Calculated properties

MACE-MPA-0 (machine-learned potential) run on intermetallic Mg4La3 (I4/mmm) finished: formation energy = -0.05 eV atom⁻¹
PBEsol run on intermetallic Ti2Au (I4/mmm), neutral gold monovacancy, Ti-rich limit, 27-atom supercell finished: formation enthalpy = 1.01 eV
SevenNet-0 (machine-learned potential) run on intermetallic BaMgZn2Al2 (P-3m1), neutral aluminum monovacancy, 24-atom supercell, referenced to the pure elements finished: formation enthalpy = 0.68 eV
SG4 run on La2Cu3PtGe4 (P-4m2) finished: DOS near EF (about ±0.4 eV) = 0.434 states/eV per atom